DFT-PBE run on MnAl₃BC₂ (P6₃/mmc) finished: maximum local spin moment = 2.630 μB
DFT (LDA) run on FeAl₂F₉ (P3̄m1), +1% equibiaxial strain in (0001) finished: maximum local spin moment = 4.313 μB